Within DFT (r2SCAN), W2CoB2 [Immm, No. 71] is found to have a net moment of 0.0 μB/atom.
ThCu3 [P63/mmc, No. 194] was studied in DFT (r2SCAN), where its net moment equals 0.0 μB/atom.
Zr3BiN [Cmcm, No. 63] was studied in DFT (r2SCAN), where its net moment equals 0.0 μB/atom.
BiAl16Sb15O48 [R3, No. 146] was studied in optB86b-vdW, where its net moment equals 0.0 μB/atom.
Ti3InB [Pm-3m, No. 221] was studied in DFT (r2SCAN), where its net moment equals 0.0 μB/atom.
CaMg2As2 [P-3m1, No. 164] was studied in DFT (r2SCAN), where its net moment equals 0.0 μB/atom.
Pb2IrO6 [Pnnm, No. 58] was studied in DFT (r2SCAN) (remark: the magnetic order is undecided), where its net moment equals 0.0 μB/atom.
Within r2SCAN+rVV10, BeAu2SiSe4 [I-4] is found to have a net moment of 0.0 μB/atom.